First-principles data

| crystal | system | method | remark | result |
|---|---|---|---|---|
| α-cristobalite SiO2(101) with 2.4 OSiMe3 and 2.4 OH per nm² | reaction O-H* + InMe3 → O-InMe2* + CH4 (first ligand exchange), 1.63 nm² cell | RPBE//r2SCAN+rVV10 | r2SCAN+rVV10 missed its lab check on barriers | activation energy from the adsorbed state 0.64 eV; transition-state energy relative to the separated reactants 1.98 eV; back-reaction barrier from the surface-bound products 1.40 eV; overall energy barrier including desorption (largest rise from any state to a subsequent one) 1.98 eV |
| F-covered bixbyite In$_{2}$O$_{3}$(111) with 3.4 F atoms per nm² | ligand transfer F* + SiBr4 → Br* + SiFBr3, which hands Br to a top In atom (originally bonded to 3 O and 3 F), surface area of 1.78 nm² per cell | RPBE//r2SCAN+rVV10 | r2SCAN+rVV10 missed its lab check on barriers; a higher saddle may lie on the way; a lower path may exist; the barrier may be largely the molecule's release from another site; the reagent may bind far more strongly at the surface's O | activation energy from the adsorbed state 1.08 eV; overall barrier including desorption (largest rise from any state to a later one) 1.66 eV |
| non-crystalline InGaZnO$_{4}$ | reaction Ga-O + CH3OH → Ga-OCH3 + H-O of one molecule with one Ga-O bond, reaction at the bond whose TS lies lowest of those examined | PBE0-D3(BJ) on r2SCAN+rVV10 geometries | barely checked against measurements; a learned potential made the glass; probably about 0.2 eV too low, to judge by coupled cluster on molecules; the search is unsure in glasses with a metal; the molecule may have easier ways to react; includes the molecule's move from another atom, where it may react more easily | E$_{act}$ with respect to the molecule's most favorable state next to the bond 0.24 eV |
| H-covered InP(001), 2×2 reconstructed | reaction In(CH3)3(g) + H* → In(CH3)2* + CH4(g) (exchange with a surface group; the molecule's C atom bonds to the surface group's H atom, and the rest of the molecule stays on the surface) at a surface P atom, 1 H/dimer, cell area 1.39 nm² | RPBE//r2SCAN+rVV10 | not checked against measurements | activation energy from the adsorbed state 0.60 eV; transition-state energy relative to the separated reactants 0.61 eV |
| non-crystalline AlF$_{3}$ | ligand transfer F* + Sn(acac)2 → acac* + SnF(acac), which hands acac to a top Al atom (originally bonded to 5 F), surface area of 1.39 nm² per cell | r2SCAN+rVV10 | this method missed its lab check on barriers; a higher saddle may lie on the way; a lower path may exist; one site of one small amorphous model; the barrier may be largely the molecule's release from another site; the saddle may be that of another motion | activation energy from the adsorbed state 2.28 eV; transition-state energy relative to the separated reactants -0.08 eV; energy barrier of the back reaction from the adsorbed products 1.28 eV |
| bare β-Si3N4(0001) | reaction ZrCl4 → ZrCl3* + Cl* (dissociative adsorption), in-plane supercell area of 1.50 nm² | HSE06-D3(BJ)//r2SCAN+rVV10 | r2SCAN+rVV10 missed its lab check on barriers; a higher saddle may lie on the way; other bonds change too | activation energy from the adsorbed state 2.37 eV; transition-state energy relative to the separated reactants -4.12 eV; activation energy of the backward reaction 2.26 eV |
| otherwise clean GaP(110) | reaction Cl* + H* → HCl(g) (recombinative desorption) at two top atoms that face each other across a trough (Ga-Cl and P-H), 1.25 nm² cell | HSE06-D3(BJ)//r2SCAN+rVV10 | r2SCAN+rVV10 missed its lab check on barriers; the saddle may be that of another motion | activation energy 1.03 eV; back-reaction barrier from the surface-bound products 0.01 eV; overall energy barrier including desorption (largest rise from any state to a subsequent one) 1.41 eV |
| otherwise H-passivated Si(110) surface | reaction C2H4(g) → C2H4* (addition to dangling bonds; one C atom bonds to each site) at two top atoms that face each other across a trough (bare Si and bare Si), A = 1.25 nm² per surface cell | HSE06-D3(BJ)//r2SCAN+rVV10 | r2SCAN+rVV10 missed its lab check on barriers; the saddle may be that of another motion | activation energy from the adsorbed state 0.35 eV; transition-state energy relative to the separated reactants -0.38 eV; barrier for the reverse reaction 2.68 eV |
| OH- and H-capped Si$_{0.5}$Ge$_{0.5}$(100) (each dimer's Si bearing OH, its Ge bearing H, on alternate sides of the row) | etch step (*GeH)(*Si)2Si(OH) + HF(g) → (*Si)2SiF(OH) + *GeH2 (HF breaking the Si-Ge dimer bond), one Si whose initial neighbour distances are O 1.66, Si 2.35, Si 2.37, Ge 2.47 Å, in a 1.22 nm² cell | ωB97M-V//r2SCAN+rVV10 | r2SCAN+rVV10 missed its lab check on barriers; one random arrangement of the alloy | activation energy from the adsorbed state 1.72 eV; transition-state energy relative to the separated reactants 1.07 eV; reverse activation barrier, E$_{a}$,rev 2.68 eV |
| hydroxylated (010) surface of β-Ga$_{2}$O$_{3}$ with terminal and bridging OH densities of 5.8 and 5.8 nm⁻², respectively | reaction O-H* + Ga(NMe2)3 → O-Ga(NMe2)2* + HNMe2 (first ligand exchange), A = 1.37 nm² per surface cell | rev-vdW-DF2//r2SCAN+rVV10 | r2SCAN+rVV10 missed its lab check on barriers; a higher saddle may lie on the way; the saddle covers only a later part of the step | activation energy from the start of the reaction path 0.37 eV; transition-state energy relative to the separated reactants -1.32 eV; overall energy barrier including desorption (largest rise from any state to a later one) 0.37 eV |
| GaN(0001) surface with OH on three out of every four top Ga atoms and H$_{2}$O on the fourth | reaction O-H* + ZnEt2 → O-ZnEt* + C2H6 (first ligand exchange), A = 1.05 nm² per surface cell | r2SCAN+rVV10 | this method missed its lab check on barriers; a higher saddle may lie on the way; other bonds change too; the polar slab has an unscreened field; the saddle covers only a later part of the step | activation energy from the start of the reaction path 0.06 eV; transition-state energy relative to the separated reactants -2.45 eV; overall energy barrier including desorption (largest rise from any state to a later one) 0.24 eV |
| non-crystalline Y$_{2}$Si$_{2}$O$_{7}$ | reaction Si-O + NH3 → Si-NH2 + H-O of one molecule with one Si-O bond, reaction at the bond whose TS lies lowest of those examined | rev-vdW-DF2 on r2SCAN+rVV10 geometries | barely checked against measurements; a learned potential made the glass; probably about 0.2 eV too low, to judge by coupled cluster on molecules; the search is unsure in glasses with a metal; the attacked bond doesn't fully break; includes the molecule's move from another atom, where it may react more easily | E$_{act}$ with respect to the molecule's most favorable state next to the bond 1.05 eV |
| otherwise clean AlN(10-10) | reaction SiH4(g) + NH2* → NH(SiH3)* + H2(g) (exchange with a surface group; the two bonds swap partners) at a surface Al atom, a neighbouring N bears H, 1.23 nm² cell | rev-vdW-DF2//r2SCAN+rVV10 | not checked against measurements; other bonds change too | activation energy from the adsorbed state 1.57 eV; transition-state energy relative to the separated reactants 1.01 eV; reverse barrier height with respect to the products in their adsorbed state 2.03 eV |
| hydroxylated hexagonal La$_{2}$O$_{3}$(0001) (10.0 OH nm⁻²) | reaction O-Zr(NMe2)3* + H2O → O-Zr(NMe2)2(OH)* + HNMe2 (co-reactant's ligand exchange; following O-H* + Zr(NMe2)4 → O-Zr(NMe2)3* + HNMe2; the grafted Zr is bonded to one O and two OH of the surface), A = 1.20 nm² per surface cell | ωB97M-V//r2SCAN+rVV10 | r2SCAN+rVV10 missed its lab check on barriers; a higher saddle may lie on the way; the saddle covers only a later part of the step | activation energy from the start of the reaction path 0.42 eV; transition-state energy relative to the separated reactants -0.79 eV; overall energy barrier including desorption (largest rise from any state to a later one) 0.54 eV |
| (111) surface of germanium with one F atop every top-layer Ge atom | etch step (*Ge)2GeF2 + Cl2(g) → (*Ge)GeClF2 + *GeCl (Cl2 breaking the Ge-Ge back bond; once the site has reacted with 1 F2), surface area of 1.25 nm² per cell | r2SCAN+rVV10 | this method missed its lab check on barriers; a lower path may exist; an adsorbed atom starts beneath the surface | activation energy from the adsorbed state 0.66 eV; transition-state energy relative to the separated reactants 0.41 eV; overall energy barrier (largest energy rise from any state to any later state) 0.66 eV |
| SiBCN (amorphous, 8 at% H, model formula Si28B24N54C8H10) | reaction Si-C + CH3OH → Si-OCH3 + H-C of one molecule with one Si-C bond, attack on Si bonded to 3 N and 1 C, cleaving one typical 1.9 Å bond to C that carries 2 B and 2 Si, at 99°, 107° and 119° to that bond | PBE0-D3(BJ) on r2SCAN+rVV10 geometries | barely checked against measurements; the glass is a bond-switching model; other bonds change too; this glass's gap and easiest reactions may be those of defects; probably about 0.2 eV too low, to judge by coupled cluster on molecules; the highest of 2 saddles; includes the molecule's move from another atom, where it may react more easily | E$_{act}$ with respect to the molecule's most favorable state next to the bond 7.02 eV |
| fluorinated α-Al$_{2}$O$_{3}$(0001) slab with a terminal F density of 5.1 nm⁻² and a bridging F density of 5.1 nm⁻² | etch step *AlF2 + *O + HF(g) + HF(g) → *AlF2-F + *O-H + HF(g) (HF splitting its H-F bond over AlF2 and O, with a second HF as the proton's relay), simulation cell of 1.37 nm² | HSE06-D3(BJ)//r2SCAN+rVV10 | not checked against measurements; a barrierless path may exist; a higher saddle may lie on the way; the molecule first splits at other atoms; the saddle covers only a later part of the step | activation energy from the adsorbed state 0.77 eV; transition-state energy relative to the separated reactants -0.62 eV |
| otherwise clean GaN(10$\bar{1}$0) with one Mg atom in the nearest like top site that isn't bonded to the site | reaction CH3* + H* → CH4(g) (recombinative desorption) at two bonded surface atoms (Ga-CH3 and N-H), A = 1.32 nm² per surface cell | RPBE//r2SCAN+rVV10 | r2SCAN+rVV10 missed its lab check on barriers | activation energy 2.25 eV; reverse barrier height with respect to the products in their adsorbed state 1.20 eV |
| a-Si$_{2}$N$_{2}$O slab carrying 1.7 NH$_{2}$, 3.4 OH and 3.4 NH per nm² of surface | etch step (*O)Si(OH)3 + H2O(g) → *OH + Si(OH)4(g) (H2O breaking the last Si-O back bond, with a neighbouring group of the surface as the proton's relay; once the site has reacted with 2 H2O), scission of the 1.62 Å bond at the Si with starting Si-O bonds of 1.62, 1.62, 1.63 and 1.63 Å, in-plane cell area 1.18 nm² | rev-vdW-DF2//r2SCAN+rVV10 | r2SCAN+rVV10 missed its lab check on barriers; its edge-sharing tetrahedra may be unusually reactive; one patch of a glass that a learned potential made; one site of one small amorphous model; the surface is metastable, as it has a lower form | activation energy from the adsorbed state 1.33 eV; transition-state energy relative to the separated reactants 0.86 eV; energy barrier for the back reaction from the adsorbed product complex 1.01 eV; overall energy barrier (largest increase from any state to a subsequent one, including desorption) 1.43 eV |
| non-crystalline La$_{2}$Si$_{2}$O$_{7}$ | reaction Si-O + HF → Si-F + H-O of one molecule with one Si-O bond, one typical scissile bond of 1.61 Å, first coordination shell of the attacked Si: 4 O, of the leaving O: 1 Si, 3 La at 94°, 96° and 145° from the bond | r2SCAN+rVV10 | barely checked against measurements; a learned potential made the glass; other bonds change too; probably about 0.2 eV too low, to judge by coupled cluster on molecules; the search is unsure in glasses with a metal; includes the molecule's move from another atom, where it may react more easily; the attacked bond doesn't fully break | E$_{act}$ with respect to the molecule's most favorable state next to the bond 1.21 eV |
| bare (001) surface of β-Mo$_{2}$N | etch step CF4(g) → CF3 (on 3 Mo) + F (on 1 Mo) (CF4 breaking its C-F bond), surface area of 1.44 nm² per cell | RPBE//r2SCAN+rVV10 | not checked against measurements; its electronic state is in doubt; r2SCAN+rVV10's magnetism here may be an artefact; the surface is metastable, as it has a lower form | activation energy from the adsorbed state 0.95 eV; transition-state energy relative to the separated reactants 1.21 eV; reverse activation barrier, E$_{a}$,rev 2.66 eV; overall energy barrier (largest energy rise from any state to any later state) 1.21 eV |
| clean Si(001)-2×1, with its top layer of Ge | reaction Sb (second layer) + Ge (top layer) → Sb (top layer) + Ge (second layer) (direct exchange between the top two layers; the two bonded atoms swap places directly, with no adatom or vacancy to help), 2.36 nm² cell | RPBE//r2SCAN+rVV10 | not checked against measurements; its electronic state is in doubt | E$_{act}$, greatest rise from an energy minimum to a first-order saddle point 0.97 eV; reverse barrier (largest rise from a minimum to a saddle) 1.49 eV |
| H-covered 4H-SiC(000-1) | reaction NH2(g) + H* → NH3(g) (abstraction by a radical) at a surface C atom, 0.98 nm² cell | HSE06-D3(BJ)//r2SCAN+rVV10 | r2SCAN+rVV10 missed its lab check on barriers | activation energy from the adsorbed state 0.15 eV; transition-state energy relative to the separated reactants -0.01 eV; back-reaction barrier from the surface-bound products 0.61 eV; overall energy barrier including desorption (largest rise from any state to a subsequent one) 0.24 eV |
| otherwise clean (110) surface of GaAs subjected to −1.5% strain in the surface plane | reaction H* + H* → H2(g) (recombinative desorption) at two bonded surface atoms (Ga-H and As-H), A = 1.31 nm² per surface cell | HSE06-D3(BJ)//r2SCAN+rVV10 | r2SCAN+rVV10 missed its lab check on barriers; a higher saddle may lie on the way | activation energy 1.43 eV; reverse barrier height with respect to the products in their adsorbed state 1.34 eV |
| bare rutile SnO2(110) | ligand transfer O* + NbF5 → O-NbF4* + F*, which hands F to a top Sn atom (originally bonded to 5 O), 1.29 nm² cell | r2SCAN+rVV10 | not checked against measurements; sensitive to the slab's thickness; the ligand ends on another atom; the saddle may be that of another motion | activation energy from the adsorbed state 0.28 eV; transition-state energy relative to the separated reactants -2.30 eV; reverse activation barrier, E$_{a}$,rev 0.81 eV; overall energy barrier (largest energy rise from any state to any later state) 0.28 eV |
| otherwise clean GaSb(110) | reaction Ga(CH3)2* → GaCH3* + CH3* (decomposition of an adsorbed fragment; the group's CH3 moves to a surface Ga atom that is three or more bonds from its site, and its Ga atom bonds to a surface Sb atom that is two bonds from its site) at two bonded surface atoms (Ga-CH3 and Sb-Ga(CH3)2), 1.58 nm² cell | rev-vdW-DF2//r2SCAN+rVV10 | r2SCAN+rVV10 missed its lab check on barriers; a lower path may exist | activation energy from the start of the reaction path 0.89 eV; barrier for the reverse reaction 0.35 eV |
| LiF(100) slab | ligand transfer F* + Al(NMe2)3 → NMe2* + AlF(NMe2)2, which hands NMe2 to a top Li atom (originally bonded to 5 F), surface area of 1.18 nm² per cell | ωB97M-V//r2SCAN+rVV10 | r2SCAN+rVV10 missed its lab check on barriers; a higher saddle may lie on the way; a lower path may exist; a surface atom is also pulled from its site; the saddle may be that of another motion | activation energy from the adsorbed state 2.58 eV; transition-state energy relative to the separated reactants 1.16 eV; energy barrier of the back reaction from the adsorbed products 0.41 eV |
| non-crystalline Hf$_{2}$Si$_{2}$O$_{5}$N$_{2}$ | reaction Si-N + HCl → Si-Cl + H-N of one molecule with one Si-N bond, for one typical Si–N bond of length 1.72 Å, Si bound to 2 O and 2 N, departing N bound to 3 Si, Si–N–Si angles of 109° and 128° to this bond | r2SCAN on r2SCAN+rVV10 geometries | barely checked against measurements; a learned potential made the glass; other bonds change too; probably about 0.2 eV too low, to judge by coupled cluster on molecules; the search is unsure in glasses with a metal; includes the molecule's move from another atom, where it may react more easily; the attacked bond doesn't fully break | E$_{act}$ with respect to the molecule's most favorable state next to the bond 0.19 eV |
| fluorinated monoclinic ZrO$_{2}$($\bar{1}$11) surface at a F coverage of 18.0 nm⁻² | ligand transfer F* + NbCl5 → Cl* + NbFCl4, which hands Cl to a top Zr atom (originally bonded to 5 F and 3 O), surface area of 1.33 nm² per cell | HSE06-D3(BJ)//r2SCAN+rVV10 | r2SCAN+rVV10 missed its lab check on barriers; a higher saddle may lie on the way; the starting site has a lower form; the surface is metastable, as it has a lower form | activation energy from the adsorbed state 0.49 eV; transition-state energy relative to the separated reactants -0.45 eV; energy barrier of the back reaction from the adsorbed products 0.04 eV |
| clean InAs(110) | reaction SiH3(NiPr2) → SiH3* + NiPr2* (dissociative adsorption), A = 1.57 nm² per surface cell | rev-vdW-DF2//r2SCAN+rVV10 | r2SCAN+rVV10 missed its lab check on barriers; a lower path may exist | activation energy from the adsorbed state 1.38 eV; transition-state energy relative to the separated reactants 0.76 eV; barrier for the reverse reaction 0.66 eV; overall activation energy, largest rise from any state to a later one 1.38 eV |
| H-terminated diamond(001)-(2×1) | reaction SiH3(g) + H* → SiH4(g) (abstraction by a radical) at a surface C atom, A = 1.01 nm² per surface cell | rev-vdW-DF2//r2SCAN+rVV10 | r2SCAN+rVV10 missed its lab check on barriers | activation energy from the adsorbed state 0.69 eV; transition-state energy relative to the separated reactants 0.52 eV; reverse barrier height with respect to the products in their adsorbed state 0.10 eV; overall energy barrier including desorption (largest rise from any state to a later one) 0.81 eV |
| hydroxylated monoclinic HfO2(001), with 7.6 bridging OH per nm² | reaction O-H* + SiH2(NEt2)2 → O-SiH2(NEt2)* + HNEt2 (first ligand exchange), 1.06 nm² cell | RPBE//r2SCAN+rVV10 | r2SCAN+rVV10 missed its lab check on barriers; crowded by its periodic images | activation barrier from the start of the path 0.31 eV; transition-state energy relative to the separated reactants 0.95 eV; reverse barrier (from the adsorbed state) 0.15 eV |